Compound & Space group & Case & Method & D(E) averaged from about 0.4 eV below to about 0.4 eV above E$_{F}$ [states/eV per atom] \\
\hline
SrPtSn3 & Fmm2 & - & SCAN & 0.338 \\
V3Al & Pm-3n & Ge substituting for Al, 12.5% Ge & HSE & 1.035 \\